Simulation summary

r2SCAN predicts that a F–H defect pair (F<sub>O</sub>–H<sub>i</sub>) in hafnium zirconate (HfZrO<sub>4</sub>) [Pc] (at an O site coordinated by 1 Hf and 2 Zr (mean distance 2.11 Å), magnetic moment 0 μB in charge state 0 and 1 μB in charge state -1) (remark: one charge is never the lowest (negative U); the host also self-traps holes; such values missed their lab check) has a PL band width W(0 K) for hole capture by the -1 state of 0.46 eV.
PBEsol ΔSCF on r2SCAN+rVV10 geometries gives a Br atom (bonded to Br) of intact adsorbed Br2 on clean (0001)-oriented α-Al<sub>2</sub>O<sub>3</sub> surface (adsorption density 0.73 nm⁻²) (remark: not checked against measurements; less sure, as electrons probably drifted into a level that the hole pulls down; a charge-transfer final state, so the main line may lie higher) a Br 3d5/2 binding energy shift relative to Br bonded to Br in gas-phase Br<sub>2</sub> of -2.86 eV.
HSE06-D3(BJ) on r2SCAN+rVV10 geometries predicts that a bilayer of MoSiGeN4 (N-Si-N-Mo-N-Ge-N from the bottom) in AbBcBbA AcCbCcA stacking (stacking sequence read from the bottom up, capital letters denote anions) (remark: not checked against measurements) has an electrostatic potential jump from the vacuum below to the vacuum above of -1056.4 mV.
ωB97X-D3(BJ) predicts that the gas-phase ligand exchange Rh(EtCp)(chd) + Al(CH3)3 → Rh(CH3)(chd) + Al(EtCp)(CH3)2 (chd: 1,3-cyclohexadiene) has a S(products) − S(reactants) at 298 K and 1 bar of 25.3 J/(mol K) and a vibrational zero-point term in Δ<sub>r</sub>H of -1.1 kJ mol⁻¹.
LAK ΔSCF on r2SCAN geometries predicts that a Hf atom (bonded to 5 O at 2.01 to 2.43 Å and 2 N at 2.12 to 2.50 Å; bonded to the added N; 2.6 Å into the amorphous HfO2 from the electrode's outer plane) at interstitial N (2.2 Å into the amorphous HfO2 from the electrode's outer plane) in a stack of amorphous HfO2 between TiN(001) electrodes (remark: atoms' shifts narrowly missed their lab check; one small model of the interface; the stack has a lower, rebuilt form; includes a wider rearrangement of the stack; the oxide's binding energies are probably too high) has a Hf 4f XPS binding energy difference (solid vs. Fermi level minus gas-phase HfF<sub>4</sub> vs. vacuum level) of -8.56 eV.
optB88-vdW//rev-vdW-DF2 predicts that CH<sub>2</sub>NH<sub>2</sub>* dissociation into CH<sub>2</sub>* and NH<sub>2</sub>* on the Co/Si-terminated CoSi<sub>2</sub>(110) surface (remark: not checked against measurements) has a reaction energy E<sub>rxn</sub>, non-interacting separate adsorbates of -0.85 eV.
optB88-vdW on rev-vdW-DF2 geometries predicts that an ordered monolayer of the thiol C11H25NS (R-SH → RS* + ½ H2, R = 11-aminoundecyl) on bare (110)-oriented tantalum surface (4.35 molecules/nm², 1 per cell) (remark: not checked against measurements) has a reaction energy per molecule relative to the uncoated surface and gas-phase molecules (negative = favorable) of -3.99 eV.
LDA gives a (001) superlattice of perovskite BaTiO3 and BaSnO3 (1 and 1 cation planes in turn, stress-free, space group Amm2, pseudocubic axes a ≤ b, single domain at 0 K and fixed strain) (remark: the same calculation in r2SCAN+rVV10 missed its lab check) a dielectric constant κ normal to the layers, averaged over the field range ±1 MV/cm of 27.8, a change in cross-plane polarization from 0 to 1 MV/cm of 2.37 μC cm⁻² and an energy-storage density W at E = 1 MV/cm (E ⊥ layers) of 1.19 J/cm³.
r2SCAN with semicore states predicts that an O atom (bonded to 2 In and 2 Zn at 1.92 to 2.27 Å) (the higher in coupling of 2 such) in amorphous In-Zn oxide (In:Zn = 1:1) (defect-free, quenched sample 7) (remark: such values missed their lab check; a learned potential made the glass) has a ¹⁷O quadrupole coupling constant (C_Q) of 2.04 MHz.
transition-state theory with Eckart tunneling on PW6B95-D3(BJ)//ωB97X-D3(BJ) gives the formation of Nb(N(CH<sub>3</sub>)<sub>2</sub>)(CH<sub>3</sub>O)<sub>4</sub> and SiH<sub>3</sub>OCH<sub>3</sub> from Nb(CH<sub>3</sub>O)<sub>5</sub> and SiH<sub>3</sub>N(CH<sub>3</sub>)<sub>2</sub> by gas-phase ligand exchange (remark: not checked against measurements; overstated, as the saddle lies below the reactants) a decadic logarithm of the reaction rate constant in cm³ per molecule per second at 100 °C in the high-pressure limit of -15.2, a decadic logarithm of the reaction rate constant in cm³ per molecule per second at 200 °C in the high-pressure limit of -15.5, a decadic logarithm of the reaction rate constant in cm³ per molecule per second at 300 °C in the high-pressure limit of -15.7 and a decadic logarithm of the reaction rate constant in cm³ per molecule per second at 400 °C in the high-pressure limit of -15.8.
HSE06 predicts that an As–F defect pair (AsSi–FC) in 4H-carborundum [P6<sub>3</sub>mc] (4H phase, S = 1/2 center at the Si h site and C k site, net charge +1 e, local symmetry close to C1) has a summed spin population Σρ(As) of 0.07 electrons, a summed spin population Σρ(C) of 0.24 electrons, a summed spin population Σρ(F) of 0.07 electrons and a summed spin population Σρ(Si) of 0.63 electrons.
TASK predicts that interstitial O near the interface of monoclinic HfO2(001) on amorphous SiO2 (5.5 Å into the amorphous SiO2 from interface 1, bonded to 1 O at charge +2, bonded to 2 Si at charge -2) (remark: one site in one model; a metastable level in HSE06; the defect moves or rebonds away from this site; its depth differs with its charge; the same calculation in HSE06 missed its lab check) has a trap level E<sub>t</sub>(+1/0) above E<sub>V</sub> of monoclinic HfO<sub>2</sub> of 0.83 eV.
HSE06 predicts that a Sc–Y defect pair (ScAl–YAl) in aluminium nitride (AlN) (lowest-energy structure taken separately for each charge) (remark: not checked against measurements) has a relaxation volume in charge state 0 of 19.2 Å³, a slope of the defect formation energy versus biaxial strain in the (001) plane (tensile positive) for charge state 0 of -494 meV/%, a strain derivative of the defect formation energy for uniaxial stress along [100] (tensile strain positive), charge state 0, minimum over defect orientations of -180 meV/% and a rate of change of the formation energy with uniaxial-stress tensile strain along [100], q = 0, highest value over orientations of -173 meV/%.
r2SCAN gives an O atom (bonded to 2 In and 2 Zn; 3.02 Å from the defect) at interstitial H (charge -1; as H on metal; nearest metals Zn at 1.7 Å, In at 1.9 Å, Zn at 2.2 Å, Zn at 3.3 Å and Zn at 3.3 Å) in non-crystalline In–Ga–Zn oxide with [In]:[Ga]:[Zn] = 5:1:6 (remark: such values missed their lab check; a learned potential made the glass; usually not the lowest form at this charge) a ¹⁷O quadrupole coupling constant (C_Q) of -1.68 MHz and an electric field gradient asymmetry parameter of 0.17.
PBEsol predicts that the [3-31] step on the (110) surface of tungsten silicide (WSi<sub>2</sub>) ((5 4 -3) vicinal of the C11b structure, unreconstructed, step height one layer, terraces 10.2 Å wide, W average for CN = 8 (r<sub>c</sub> = 3.13 Å)) has a z − z<sub>bulk</sub> (z along the outward normal of the vicinal surface) of -0.13 Å, an average change from bulk in the lengths of bonds to neighboring atoms of -1.5 % and a centre of gravity of the occupied d states referenced to the Fermi energy of -2.44 eV.
r2SCAN+rVV10 gives Y replacing Al (YAl) in GaAlSb<sub>2</sub> [P-4m2] (alloy with an ordered atomic arrangement) a nearest-neighbour Y–Sb distance, charge state 0 of 2.89 Å and an off-center displacement of Y (charge state 0) of 0.08 Å.
PBEsol gives the band of the Si-N stretch of N bonded to two C and Si (mixed with the symmetric N-C stretch of CH3 bonded to N; one mode per cell) at the reacting site after the step HfCp(NMe2)3 → Hf(C5H5)(NMe2)2* + NMe2* on clean silicon (100) surface with p(2×2) dimer buckling (computational cell 1.2 nm² in area) (remark: the product may have lower forms) a ν̃_harm of 642 1/cm.
r2SCAN+rVV10 gives the band of the bend of OH bonded to Si (the higher in wavenumber of 2 such; one mode per cell) at the reacting site before the step Hf-O-H* + ZnEt2 → Hf-O-ZnEt* + C2H6 (earlier: HfCl4 binds at O-H and loses Cl as HCl, then H2O replaces the grafted group's Cl with OH, releasing HCl (three times)) on OH-terminated α-cristobalite SiO<sub>2</sub>(101) with 4.9 single Si-OH groups per nm² (computational cell 1.6 nm² in area) (remark: not checked against measurements) an I<sub>IR</sub> per cell (E ⊥ surface) of 35 km/mol.
RPBE//rev-vdW-DF2 predicts that the reaction Ir(C2H4)2(acac)* → Ir(C2H4)(acac)* + C2H4* on Ir(111) precovered with 5.6 CO per nm² (1.61 nm² cell, acac: acetylacetonate) has a transition-state energy referenced to the vapor-phase reactant of 2.90 eV.
PBEsol on r2SCAN geometries gives solute Re atoms in tungsten monocarbide (WC) [P-6m2] (Δμ<sub>i</sub> ≤ 0 and vacancy E<sub>f</sub> ≥ 0 as the only bounds on the rich limits, no limits from other compounds) (remark: the same calculation in r2SCAN missed its lab check) an activation energy for W-vacancy-mediated diffusion at equilibrium under W-rich conditions, referenced to the most stable site of 10.84 eV and an equilibrium E<sub>a</sub> for W-vacancy-assisted diffusion from the ground-state site, C-rich of 10.35 eV.
r2SCAN ΔSCF on r2SCAN+rVV10 geometries gives a C atom (in C2H6In; bonded to 3 H and In; one of 2 alike) of the adsorbed product of the step InMe3 → InMe2* + Me* on Ru(0001) with one hcp-bound O atom per four top-layer Ru atoms (2×2 periodicity) (adsorption density 0.99 nm⁻²) (remark: its lab check passed, but had no case like this; the product may have lower forms) a C 1s binding energy (referenced to the Fermi level, calibrated to one measured line) of 284.37 eV.
HISS gives Re replacing Zn (ReZn) in zinc monoxide (ZnO) (μ<sub>tot</sub>(q = +3) = 2 μB, μ<sub>tot</sub>(q = +2) = 3 μB) (remark: such values missed their lab check) a reorganization energy in charge state +3, from the optimized geometry of charge state +2 of 1.50 eV, a dimensionless Huang–Rhys coupling constant S for the defect relaxing in charge state +3 from its charge +2 geometry of 50, an effective mode energy in charge state +3, one-dimensional +3/+2 configuration coordinate of 28 meV, an effective mode energy in charge state +2, one-dimensional +3/+2 configuration coordinate of 29 meV and a PL band width W(0 K) for hole capture by the +2 state of 0.50 eV.
r2SCAN predicts that an O atom (bonded to 4 Zn; 2.97 Å from the defect) (the higher in shift of 2 such) at an O vacancy with one H 2.3 Å away (charge -1; as H on metal; the missing O was bonded to 1 Ga and 3 Zn; the metals nearest to the vacant site are Zn at 1.3 Å, Ga at 1.5 Å, Zn at 2.0 Å, Zn at 2.4 Å and Zn at 3.5 Å) in a-Ga-Zn-O (cation ratio Ga:Zn = 1:5) (remark: not checked against measurements; a learned potential made the glass; metals trap two of the electrons, and in HSE06 such forms are almost never as stable as charge +1; without the cell's charged background, about 0.2 eV higher per unit of positive charge; with the core hole its sign may differ) has a ΔE<sub>B</sub>(O 1s, initial state) with respect to the pristine-film O average of 0.26 eV and a defect-induced initial-state shift in the O 1s binding energy of the same atom of -0.11 eV.
PBEsol ΔSCF on r2SCAN+rVV10 geometries predicts that a C atom (in C5MoO5; bonded to O and Mo; one of 3 alike) of reacted Mo(CO)6 (split into C5MoO5 (on N and Si) and CO (on N and Si)) on bare β-Si3N4(0001) (coverage 0.67 per nm²) (remark: not checked against measurements; the surface is metastable, as it has a lower form; other products may be lower) has a C 1s XPS binding-energy shift w.r.t. C bonded to O and Mo in gas-phase hexacarbonylmolybdenum(0) of -1.38 eV.
optB88-vdW//rev-vdW-DF2 predicts that the reaction PH2* → PH* + H* on Al-terminated Ni2Al3(10-11) (remark: not checked against measurements) has a reaction energy E<sub>rxn</sub>, non-interacting separate adsorbates of -0.41 eV.
r2SCAN with a full core hole gives an O atom (neighbours Ga at 1.85 Å (which has 4 O), Ga at 1.91 Å (5 O), Ga at 1.95 Å (5 O)) in a-Ga-Zn-O (cation ratio Ga:Zn = 5:1) (quenched structure 5, no defects, broadening of 1 eV, energy axis shifted so the ZnO peak matches experiment) (remark: such values missed their lab check; a learned potential made the glass) a photon energy at which the O K-edge absorption cross section first reaches 0.25 Mb of 532.90 eV, an O K-edge XAS centroid (528–548 eV) of 539.05 eV, an oxygen K-edge absorption peak energy (1st of 3 peaks) of 534.9 eV, an O K-edge absorption peak energy (2nd of 3 peaks) of 542.6 eV and a position of the 3rd of 3 oxygen K-edge X-ray absorption peaks of 544.6 eV.
collision-limit rate theory on CCSD(T)//ωB97X-D3(BJ) gives the gas-phase ligand exchange NbH3F2 + AlH3 → NbH4F + AlH2F (remark: not checked against measurements; no saddle was found, and the real rate may be far lower; the pair may be trapped as a complex) a log10 of an upper limit on the rate constant (cm³ molecule⁻¹ s⁻¹) at 100 °C in the high-pressure limit of -13.9, a log10 of an upper limit on the rate constant (cm³ molecule⁻¹ s⁻¹) at 200 °C in the high-pressure limit of -12.7, a log10 of an upper limit on the rate constant (cm³ molecule⁻¹ s⁻¹) at 300 °C in the high-pressure limit of -11.8 and a log10 of an upper limit on the rate constant (cm³ molecule⁻¹ s⁻¹) at 400 °C in the high-pressure limit of -11.2.
DD-r2SCAN predicts that a Se–H defect pair (Se<sub>P</sub>–H<sub>i</sub>) in indium monophosphide (InP) (lowest-energy structure taken separately for each charge) has a minimum principal component of the elastic dipole tensor for q = 0 (positive = expansive) of 4.5 eV, an intermediate eigenvalue of the elastic dipole tensor in charge state 0 (positive for lattice expansion) of 4.5 eV and a largest principal value of the elastic dipole tensor in charge state 0 (positive for lattice expansion) of 4.8 eV.
binary-encounter-Bethe (BEB) theory on G0W0 levels//ωB97X-D3(BJ) predicts that gaseous RhCp(CO)(CNMe) (name: carbonyl(cyclopentadienyl)(methyl isocyanide)rhodium) (remark: not checked against measurements) has a peak value of the total electron ionisation cross-section Q<sub>ion</sub> of 29.9 Å² and an electron energy at the ionization cross section maximum of 74 eV.
r2SCAN ΔSCF on r2SCAN+rVV10 geometries gives a W atom (in F5W; bonded to 5 F, and to S of the surface) of the adsorbed product of the step S-H* + WF6 → S-WF5* + HF on (SH + H)/Ge(100)-(2×1) (one pair per dimer, all SH on one side of the row) (adsorption density 0.78 nm⁻²) (remark: not checked against measurements; the product may have lower forms; less sure for a transition metal in a compound) an initial-state contribution to the W 4f7/2 core-level shift relative to W bonded to 6 F in gas-phase WF<sub>6</sub> of -1.53 eV.
PBE0-D3(BJ)//ωB97X-D3(BJ) gives the gas-phase reaction of RhF<sub>6</sub> with (CH<sub>3</sub>)<sub>3</sub>CNH<sub>2</sub> to form Rh((CH<sub>3</sub>)<sub>3</sub>CNH)F<sub>5</sub> by proton transfer and HF elimination (remark: the same calculation in ωB97M-V missed its lab check on transition metals' reaction enthalpies; a species has a lower, rearranged form; a species is a high-lying quartet, not what would really form) a ΔH of reaction at 298 K of -202.7 kJ mol⁻¹.
optB86b-vdW on r2SCAN geometries gives Cd replacing Si (CdSi) in iridium monosilicide (IrSi) [Pnma] (Δμ<sub>i</sub> ≤ 0 and vacancy E<sub>f</sub> ≥ 0 as the only bounds on the rich limits, no limits from other compounds) (remark: not checked against measurements) a dissolution energy of Cd from bulk Cd (Ir-rich) of 1.37 eV and a dissolution energy of Cd from bulk Cd (Si-rich) of 2.66 eV.